First-principles data

Within HSE06, the (100) β-BiFeO₃ surface (5.5 Å film) (remark: not the ground state) is found to have a net magnetic moment μ of 1.00 μB/atom.